Calculated properties

TiSn3S2Se6, 2D form by AM05 -> ionization potential (IP) 5.97 eV